Calculated properties

Formula	Space group	Functional	Magnetic moment per atom [Bohr magnetons per atom]
BeCd₄Te₅	I4̄	HSEsol	0.00